DFT results

| Formula | Space group | System | Functional | Remark | Work function Φ [eV] |
|---|---|---|---|---|---|
| vanadium aluminum carbide (V2AlC) | - | (11-20) slab, thickness t ≈ 7 Å (ordered-cell indices), Sn substitution at the outermost Al sites | PBEsol | - | 3.93 |
| CrTi2Te4 | - | (110) slab, thickness t ≈ 7 Å (ordered-cell indices), Se substitution at the outermost Te sites | r²SCAN | doubtful | 4.80 |
| WPt5Zn4 | P4/mmm | (101) surface plane, thickness t = 11.0 Å | r²SCAN | - | 4.60 |
| NbPd2 | I4/mmm | (110) surface plane, thickness t = 9.4 Å | r²SCAN+rVV10 | - | 4.79 |
| ZrAu2Al2 | - | (100) film, about 8 Å thick, with In for the outermost Al | r²SCAN | doubtful: the cells may differ in a second way, such as a distortion that only some of them made, so their differences needn't come from the stated change | 4.26 |
| Ag4Sn2Se5 | R-3m | (10-11) surface plane, thickness t = 3.6 Å | BLYP | - | 5.05 |
| NiCuAl | Cmcm | (001) surface plane, thickness t = 7.6 Å | HSE06 | - | 4.71 |
| CaZnSn | - | (001) slab, thickness t ≈ 8 Å (ordered-cell indices), Cd substitution at the outermost Ca sites | WC | - | 3.99 |
| Sr3PdSn3Bi2 | - | (10-10) slab, thickness t ≈ 14 Å (ordered-cell indices), Ca substitution at the outermost Sr sites | PBEsol | - | 3.44 |
| TeSe2 | - | Ta incorporated on the Te sublattice in a sheet, substituted fraction x = 1/16 | PBEsol | doubtful | 4.74 |
| TiMo | Pmmn | (010) surface, 7.9 Å film | r²SCAN+rVV10 | - | 3.57 |
| La2ScAg | P4mm | (110) surface plane, thickness t = 15.1 Å | r²SCAN+SOC | - | 2.95 |
| YRhAl4Ge2 | R-3m | (11-20) surface plane, thickness t = 10.2 Å | optB88-vdW | - | 4.40 |
| Au3Cu | Pmmm | (110) surface plane, thickness t = 4.1 Å | vdW-DF-cx | - | 5.28 |
| MnFe2PdNi2 | - | (110) slab, with a thickness of about 7 Å, orientation given in the ordered crystal's own axes | r²SCAN | - | 4.55 |
| Co2AuCu3Sn6 | P312 | (11-20) surface, 7.0 Å film | PBEsol | - | 4.21 |
| Sc4GaAlN2 | P-6m2 | (11-20) surface plane, thickness t = 8.0 Å | LDA | - | 2.85 |
| terbium tantalate (TbTaO4) | C2/c | (010) surface plane, thickness t = 5.5 Å | PBEsol | - | 5.40 |
| Y5Cu4Ga | P4/mmm | (110) surface plane, thickness t = 9.7 Å | PBEsol | - | 3.35 |
| CaBi | - | (10-10) slab, approx. thickness 13 Å, Ba instead of the outermost Ca | HSE06 | doubtful | 1.41 |
| Fe4Pd4Ni | I4/mmm | (001) surface plane, thickness t = 7.2 Å | r²SCAN+rVV10 | - | 4.46 |
| TiTaB3 | Cmcm | (001) surface plane, thickness t = 6.1 Å | optB88-vdW | - | 4.19 |
| CrNi5 | P-62m | (10-10) surface, 11.0 Å film | HISS | doubtful | 4.05 |
| WRh3 | I4/mmm | (100) surface plane, thickness t = 7.6 Å | HSE06 | - | 4.91 |
| CuCoS2 | - | (11-20) slab, thickness t ≈ 12 Å (ordered-cell indices), Zn substitution at the outermost Co sites | HSEsol | doubtful: this k-mesh is coarse for a metal | 5.89 |
| Pt5Cu6Zn | Immm | (001) surface plane, thickness t = 5.7 Å | r²SCAN | - | 5.17 |
| ZrSb | Cmcm | (010) surface plane, thickness t = 5.2 Å | HSE06 | - | 4.65 |
| Hf6Zr2N | Fm-3m | (111) surface plane, thickness t = 5.1 Å | HSE06 | - | 4.34 |
| Zr5Fe4Rh | P4/mmm | (110) surface plane, thickness t = 8.9 Å | PBEsol | - | 4.15 |
| TaPtS2Se2 | - | sheet | SOGGA | doubtful | 4.66 |
| YbMn2Ge2 | I4/mmm | (100) surface, 5.8 Å film | HISS | doubtful | 3.77 |
| SrYPt2P2 | P-3m1 | (11-20) surface plane, thickness t = 8.2 Å | WC | - | 3.91 |